[HSE] Ag2Sn [Cmcm]: volume = 20.4 Å³ per atom